Calculated properties

| formula | symmetry | case | theory | remark | result |
|---|---|---|---|---|---|
| monoclinic ZrO₂ | - | vacancy-Sr pair (VO–SrZr), charge +1, spin 1/2, on the O site with 3 Zr at a mean 2.09 Å, about C1 symmetry, nucleus: Zr with 7 O at 2.03 to 2.26 Å, 2.17 Å from the atom with the most spin | HSE06 | this charge is never the stable one | quadrupole coupling eQVzz/h of ⁹¹Zr 15.5 MHz; field-gradient asymmetry η 0.81; net spin on the atom (in its Voronoi cell) -0.006 electrons; net s spin on the atom (in its PAW sphere) -0.001 electrons; net p spin on the atom (in its PAW sphere) 0.001 electrons; net d spin on the atom (in its PAW sphere) -0.007 electrons |
| parallel-plate capacitor of wurtzite-type Al₀.₆₇Sc₀.₃₃N(0001) with both Pt(111) plates grounded | - | 8 cation planes, zigzag-chain ordering, coherently strained fcc Pt, abrupt single-domain, Ti-substituted first electrode plane at the top interface, P away from the top interface | PBEsol on r2SCAN+rVV10 geometries | not checked against measurements; an electrode reconstructed | out-of-plane electric field in the film (negative if it opposes the polarization) 8.7 MV/cm |
| pristine W(110) surface | - | reaction ZnEt* → Zn* + Et* (further dissociation; following ZnEt2 → ZnEt* + Et*; the grafted Zn is bonded to three W of the surface), 1.13 nm² slab cell | transition-state theory on RPBE//r2SCAN+rVV10 | not checked against measurements; the saddle may be that of another motion | log10 of the rate constant of crossing the barrier in s⁻¹ (100 °C) 2.7; log10 of the rate constant of crossing the barrier in s⁻¹ (200 °C) 4.6; log10 of the rate constant of crossing the barrier in s⁻¹ (300 °C) 5.9; log10 of the rate constant of crossing the barrier in s⁻¹ (400 °C) 6.8 |
| HfZrO₄ | #7 | Sr-C pair (SrHf–CO), ordered phase of the alloy, minimum-energy defect configuration at each q | DD-r2SCAN | not checked against measurements | relaxation volume (charge 0) 18.0 Å³; slope of the formation energy with tensile biaxial strain in the (001) plane (charge 0) -393 meV/%; slope of the formation energy with tensile strain under uniaxial stress along [100] (charge 0) -30 meV/% |
| amorphous In-Ga-Zn oxide (In:Ga:Zn = 1:4:1) | - | O atom (bonded to 1 In, 1 Ga and 1 Zn; 3.15 Å from the defect) at interstitial H (charge -1; as H on metal; nearest metals Ga at 1.6 Å, Zn at 2.7 Å, Ga at 3.1 Å, Ga at 3.2 Å and Zn at 3.3 Å) | HSE06 on r2SCAN geometries | such values missed their lab check; a learned potential made the glass; usually not the lowest form at this charge | quadrupole coupling C_Q of ¹⁷O 4.93 MHz |
| a regular Hf-O bond near the interface of HfO2 on GaN(0001) | - | 1.4 Å into the amorphous HfO2 from interface 1, the Ga face, (0001), of GaN against HfO2, total charge 0, reaction: among the atoms of Hf-O + H2, a step that breaks H-H and forms O-H, Hf-H and Hf-H | HSE06 | one path at one site in one model; not checked against measurements | energy of the initial state relative to the neutral site alone and H2 in the gas 1.27 eV; energy of the final state relative to the neutral site alone and H2 in the gas 1.14 eV |
| gaseous Sn(NEtMe)2 | - | name: bis(ethylmethylamido)tin | G0W0@ωB97X-D3(BJ)//ωB97X-D3(BJ) | - | binding energy of occupied level 1 (counted from the highest, with levels of like energy grouped) 7.7 eV |
| amorphous InGaZnO₄ with an amorphous HfO₂ overlayer | - | O atom (bonded to 1 O at 1.46 Å and 2 Hf at 2.25 to 2.29 Å; bonded to the added O; 1.9 Å into the amorphous HfO2 from the interface) at interstitial O (charge 0; 0.5 Å into the amorphous HfO2 from the interface) in a stack | HSE06 ΔSCF | atoms' shifts narrowly missed their lab check; one small model of the interface | core-level O 1s binding-energy shift (relative to the mean line inside the amorphous HfO2 without the defect) 2.62 eV |
| Pca2₁ Hf₀.₅Zr₀.₅O₂ | - | uniform cation-plane-crossing switching path through Pbcm (oxygen crosses), (011) film, ε_biax = -1%, one quasirandom Hf₁₆Zr₁₆O₆₄ cell | r2SCAN+rVV10 | - | volume per cation site (at the transition state) 32.42 Å³; computed band gap (at the transition state) 4.73 eV |
| amorphous HfO₂ with 6.7 OH groups/nm² | - | Cl atom (in Cl2Hf; bonded to Hf, and to Hf of the surface) of the adsorbed product of the step O-H* + O-HfCl3* → (O)2HfCl2* + HCl (earlier: HfCl4 binds at O-H and loses Cl as HCl), coverage 0.84 × 10¹⁴ cm⁻² | HSE06 ΔSCF on r2SCAN+rVV10 geometries | its lab check passed, but had no case like this; one small patch, and a learned potential made the glass; the product may have lower forms | core-level Cl 2p3/2 binding energy (from the vacuum level of the adsorbate-free surface, calibrated to one measured line) 203.19 eV |
| adsorbate-free Ir(111) | - | band of the C-H stretch of CH3 bonded to N (the 3rd highest in wavenumber of 3 such; one mode per cell) at the reacting site before the step NMe2* + H* → HNMe2 (earlier: HNMe2 dissociates at a bond to H), lateral cell size 1.0 nm² | r2SCAN+rVV10 | not checked against measurements | infrared intensity (per cell, field normal to the surface) 4.2 km/mol |
| atomic H adsorbed on Al-terminated θ-CuAl2(001) precovered with 13.7 H per nm² | - | 1.83 nm² cell | rev-vdW-DF2 | this method missed its lab check on clean surfaces; the surface itself rearranges; may include a further rebuilding of the surface; the clean surface's cell may differ in width | change in adsorption energy from the clean surface (positive if weaker) 0.02 eV |
| amorphous indium gallium zinc oxide with an atomic ratio of In:Ga:Zn = 1:1:4 | - | In atom (with a share of the trapped electrons; neighbours O at 2.04, 2.10 and 2.16 Å; nearest metal In at 2.77 Å; 2.69 Å from the defect) at interstitial H (charge -1; as a hydroxyl; nearest metals Zn at 2.5 Å, Zn at 2.5 Å, In at 2.7 Å, Zn at 2.7 Å and Zn at 2.8 Å) | LAK ΔSCF on r2SCAN geometries | not checked against measurements; a learned potential made the glass; metals trap two of the electrons, and in HSE06 such forms are almost never as stable as charge +1; includes a lasting rearrangement of the glass; without the cell's charged background, about 0.2 eV higher per unit of positive charge | core-level In 3d binding-energy shift (relative to its element's mean in the defect-free film) -0.28 eV |
| amorphous indium gallium zinc oxide with an atomic ratio of In:Ga:Zn = 3:1:1 | - | Zn atom (bonded to 4 O; 3.81 Å from the defect) at an O vacancy (charge 0; the missing O was bonded to 4 In; nearest metals In at 1.8 Å, In at 1.9 Å, In at 2.3 Å, In at 2.8 Å and Zn at 3.8 Å) | LAK on r2SCAN geometries | such values missed their lab check; a learned potential made the glass; the structure isn't a minimum in HSE06; includes a lasting rearrangement of the glass | quadrupole coupling C_Q of ⁶⁷Zn 11.7 MHz |
| the gas-phase protolysis Rh(hfac)(CO)2 + HCl → RhCl(CO)2 + Hhfac | - | Hhfac: hexafluoroacetylacetone (enol), hfac: hexafluoroacetylacetonate | r2SCAN-D4//ωB97X-D3(BJ) | the same calculation in ωB97M-V missed its lab check on transition metals' reaction enthalpies | reaction enthalpy at 298 K 86.4 kJ/mol |
| the reaction CoH(PF3)4* → CoH(PF3)3* + PF3* on Co/Si-terminated CoSi(100) precovered with 2.6 PF3 per nm² | - | 1.56 nm² cell | optB88-vdW//rev-vdW-DF2 | the same calculation in rev-vdW-DF2 missed its lab check on clean surfaces' barriers; any barrier to entering the layer is left out; an earlier saddle may be higher | energy of the transition state relative to the gas-phase reactant -1.08 eV |
| a Ga dangling bond (backed by three As) near the interface of HfO2 on GaAs(110) | - | 1.0 Å into the GaAs from interface 2, the lower (110) face of GaAs against HfO2, total charge 0, reaction: Ga• + H2O → Ga-OH + H | r2SCAN+rVV10 + transition-state theory with a kT/h prefactor | one path at one site in one model; the released atom ends up bonded, not free; the reactants have a lower arrangement; not checked against measurements | log10 of the zero-point-corrected forward rate per second (at 125 °C) 10.2; log10 of the zero-point-corrected forward rate per second (at 400 °C) 11.5 |
| ZrN | #225 | freestanding 2.98-nm-thick (100)-oriented thin film, thickness of 13 atomic planes | r²SCAN | not checked against measurements | excess energy over the bulk crystal (0 K) 0.078 eV/atom; excess energy per nominal surface area (0 K) 1.54 J/m² |
| bare tetragonal SrTiO3(001), SrO-ended | - | ordered monolayer of the sulfonic acid C6H6O3S (R-SO3H → RSO3* + H*, R = phenyl, H* on a surface anion), 2.2 molecules per nm², 2 per cell | optB88-vdW on rev-vdW-DF2 geometries | this kind of calculation missed its lab check; such changes were mostly too negative | change in work function on coating (the step in the vacuum level, with no band bending) 1.52 eV |
| perovskite SrTiO3 with 1 Nd for Sr and 1 Al for Ti in 8 formula units | - | one quasi-random cell, stress-free, space group P1, pseudocubic axes a ≤ b ≤ c, single domain at 0 K and fixed strain | LDA | the same calculation in r2SCAN+rVV10 missed its lab check; the cell is polar, so this may be a frozen ferroelectric's response; omits the quantum motion that keeps real SrTiO3 non-polar | lowest principal static permittivity 116; middle principal static permittivity 149; highest principal static permittivity 186 |
| HCOO adsorbed on Rh(111) precovered with 1.3 (Cp) per nm² | - | 1.57 nm² cell | RPBE//rev-vdW-DF2 | the same calculation in rev-vdW-DF2 missed its lab check on clean surfaces; the clean surface's cell may differ in width | change in adsorption energy from the clean surface (positive if weaker) -0.02 eV |
| interstitial H₂ in amorphous InGaZnO_x (In:Ga:Zn = 2:2:1) | - | - | HSE06 (relaxed in HSE06) | a learned potential made the glass; not checked against measurements | standard deviation over sites beside voids of the lowest single-hop barrier (charge 0, H2 moves to another place) 0.12 eV |
| T-phase (P42/nmc) ZrO₂ (101) film with 6 layers of metal ions and vacuum on both sides | - | indices referred to a 3.6 × 3.6 × 5.2 Å cell, clean surfaces, 2 Sm substituting for Zr and 1 O vacancy per 45 Å² surface cell, dopants in the second cation layer from the surface | r2SCAN on r2SCAN+rVV10 geometries | not checked against measurements | solution energy (taking up bixbyite Sm2O3 and giving off monoclinic ZrO2) -0.573 eV per Sm; change on doping in the vacuum-level step (face near the dopants minus far face) -1.14 eV |
| aqueous conversion of [Hf(C4H6NO4)(OH)3(H2O)2] (octahedral, singlet, ligand bound by 1 carboxyl O, protonated at amine N) to [Hf(C4H6NO4)(OH)3(H2O)3] (capped octahedral, singlet, ligand bound by 1 carboxyl O, protonated at amine N) | - | balanced by liquid water; ligand, in any protonation state: L-aspartate | ωB97M-V/SMD//B3LYP-D4 with 12 explicit outer waters and a learned potential's vibrations | not checked against measurements; unsure by about 10 kJ/mol | standard Gibbs energy change at 25 °C 12.0 kJ/mol |